DFT results

Tl3CeY2Te6 (space group C2/m)
functional: r2SCAN+rVV10
size of the spin moment per cerium atom with spin-orbit interaction included: 1.04 μB